r2SCAN+rVV10 with HSE06 band edges gives Ru(0001) on La2SiO5(100) (X1 oxyorthosilicate structure) an electron barrier height of 2.68 eV.
r2SCAN meta-GGA predicts that the (231) facet of zirconium phosphide (Zr3P) (I-4, #82) has a surface energy γ of 1.9 J m⁻².
r2SCAN+rVV10 predicts that a film of Sr2NBr(10-14) [R-3m] on CaMg2As2(0001) [P-3m1] has a work of separation W_sep of 0.981 J m⁻², a minimum atom–atom distance between film and substrate of 2.05 Å and an interfacial dipole shift of -1.30 eV.
r2SCAN+rVV10 gives a film of WC(10-10) [P-6m2] on NiSi2(110) [Fm-3m], fit 3 a work of separation W_sep of 3.14 J m⁻², a minimum atom–atom distance between film and substrate of 1.83 Å and a Φ(WC) − Φ(NiSi2) of 0.755 eV.
r2SCAN+rVV10 gives a film of RuO2(100) [P4_2/mnm] on CaO(100) [Fm-3m] a minimum atom–atom distance between film and substrate of 2.39 Å and an interfacial dipole shift of 1.49 eV.
r2SCAN meta-GGA gives the (010) facet of Lu2HfTi3Ga3N3 (Cm, #8) a surface energy γ of 1.9 J m⁻².
r2SCAN+rVV10 with HSE06 band edges predicts that a film of BaO(100) [Fm-3m] on GaAs(110) [F-43m] has a valence band discontinuity ΔE_v (positive if higher in BaO) of 0.381 eV and a conduction band discontinuity ΔE_c (positive if higher in BaO) of 2.30 eV.
r2SCAN+rVV10 with HSE06 band edges predicts that a film of In2S3(001) [I4_1/amd] on BaMoO4(001) [I4_1/a] has a valence band discontinuity ΔE_v (positive if higher in In2S3) of 2.28 eV and a conduction band discontinuity ΔE_c (positive if higher in In2S3) of -1.32 eV.
r2SCAN+rVV10 predicts that a film of LaB6(111) [Pm-3m] on BaF2(111) [Fm-3m] (remark: this method failed a lab check: work of separation) has a work of separation W_sep of 0.558 J m⁻².
r2SCAN meta-GGA gives Zr2W3Si (P4332) a shear modulus of elasticity of 83 GPa and an E of 219 GPa.
r2SCAN+rVV10 with HSE06 band edges gives a film of BaO(100) [Fm-3m] on Bi2MoO6(100) [Pca2_1] a valence band discontinuity ΔE_v (positive if higher in BaO) of 0.983 eV and a conduction band discontinuity ΔE_c (positive if higher in BaO) of 1.16 eV.
DFT (PBEsol) gives Lu4Nb5Mo3Ga6C6 (Cm, #8) a shear modulus of elasticity of 93 GPa and an E of 231 GPa.